Computed values

Q: What does PBE with spin-orbit coupling give for C4N4Te4 (C2/m)?
A: The spin splitting at the valence edge in PBE is 0.000 meV, the Rashba coefficient of the valence edge in PBE is 0.00 eV Å, the spin splitting at the conduction edge in PBE is 0.000 meV, the Rashba coefficient of the conduction edge in PBE is 0.00 eV Å and the valley splitting of the valence edge in PBE is 0.000 meV.